Pb₂CdS₂Se [No. 44], +2.25% shear, axes [001] and [100] by DFT (r2SCAN) (remark: doubtful) -> mean electron effective mass 0.19 electron masses
CsNa₂TaSe₃O [No. 8], under 3 GPa by LAK -> hole mass (harmonic mean over directions) 1.168 m_e